LAK + Landauer transport gives F solute at the 52.2° asymmetric (3 -4 0)/(2 -11 10) boundary, Σ75, in FCC Cu (lowest arrangement found, 2.09 solute atoms per nm²) (remark: the same calculation in r2SCAN missed its lab check on pure metals' clean boundaries; includes any change in the boundary's own structure) a specific resistance added to the clean boundary's of 0.141 fΩ m².

PBEsol + SOC + Landauer transport gives F segregated to the Σ11 (113)[1-10] symmetric tilt GB in face-centred cubic Ir (substituting for Ir, 8.16 solute atoms per nm²) (remark: the same calculation in r2SCAN missed its lab check on pure metals' clean boundaries; the solute changed the boundary's structure) a specific resistance added to the clean boundary's of 0.499 fΩ m², a specific resistance of 0.831 fΩ m², a mean electron reflection probability of 61.7 % and a Landauer conductance per area of 0.7424 ×10¹⁵ S/m².